| Crystal | Space group | Method | Result |
|---|---|---|---|
| ZrSiSe4 | Cmc21 | r2SCAN+rVV10 | magnetic moment 0.00 μB/atom |
| BaPt | P6_3/mmc | DFT (r2SCAN) | room-temperature resistivity 29.2 μΩ-cm |
| zirconium monoboride | Cmcm | DFT (r2SCAN) | cell volume per atom 13.6 A^3/atom |
| InAl4P5 | I-4 | r2SCAN+rVV10 | average electron effective mass 0.35 m_0 |